Calculated properties

| Compound | Symmetry | Theory | Result |
|---|---|---|---|
| Li2AuF6 | P42/mnm, No. 136 | DFT (r2SCAN) | mean atomic volume 11.5 Å^3/atom |
| GeTaWS7 | P1, No. 1 | r²SCAN+rVV10 | mass per unit volume 4.90 g/cm³; energy above the convex hull of competing phases 71 meV per atom; atomization energy per atom 4.94 eV/atom; total density of states (TDOS) at E_F 0.20 per eV per atom |
| Fe2ZrO5 | C2/c, No. 15 | hybrid DFT (HSE06) | calculated bandgap 3.72 eV |
| Ge5Te3 | R3m | r²SCAN+rVV10 | net magnetic moment μ 0.00 μB/atom |